Computed values

| formula | symmetry | system | theory | remark | Eb of interstitial O to the vacancy (no ZPE, Eb > 0 for attraction) [eV] | Eb(O–vacancy) for interstitial O (positive = bound, incl. r²SCAN ZPE) [eV] |
|---|---|---|---|---|---|---|
| VSi2 | P6222 | O trapped at a vacancy of V, O next to 3 Si | r2SCAN+rVV10 on rescaled r2SCAN geometries | not checked against measurements | 1.86 | 1.88 |
| hexagonal zirconium diboride (ZrB2) | P6/mmm, No. 191 | oxygen trapped by the zirconium vacancy, O at a site neighboring 2 B | RPBE on rescaled r2SCAN geometries | not checked against measurements | 1.80 | 1.83 |